rev-vdW-DF2 run on H4MnSOCl2 in C2 (remark: doubtful: the cell and its end members may not have kept one structure) finished: energy of mixing from H4MnO2Cl2 and H4MnS2Cl2 in the C2/m structure = 15.07 meV/atom